{"formula": "gallium mononitride", "case": "N_i-N_i complex, charge +1, spin 1/2, about C1 symmetry, nucleus: Ga with 4 N at 1.93 to 1.95 Å, 2.85 Å from the atom with the most spin", "xc": "DD-PBE0 on HSE06 geometries", "quadrupole coupling eQVzz/h of ⁶⁹Ga [MHz]": 15.7, "net spin on the atom (in its Voronoi cell) [electrons]": 0.012}
{"formula": "β-gallium sesquioxide", "sg": "No. 12", "case": "point defect W_Ga, charge +2, spin 1/2, on the Ga site with 6 O at a mean 2.00 Å, about Cs symmetry, nucleus: Ga with 6 O at 1.90 to 2.12 Å, 3.14 Å from the atom with the most spin, mean of 2 alike", "xc": "r²SCAN on HSE06 geometries", "quadrupole coupling eQVzz/h of ⁶⁹Ga [MHz]": 13.1, "net spin on the atom (in its Voronoi cell) [electrons]": 0.017}
{"formula": "indium gallium zinc oxide", "sg": "No. 10", "case": "point defect Ir_Ga, Ga and Zn ordered in rows, charge +3, spin 1/2, about Cs symmetry, nucleus: Ga with 4 O at 1.85 to 1.94 Å, 3.24 Å from the atom with the most spin", "xc": "r²SCAN on HSE06 geometries", "quadrupole coupling eQVzz/h of ⁶⁹Ga [MHz]": 15.7, "net spin on the atom (in its Voronoi cell) [electrons]": 0.000}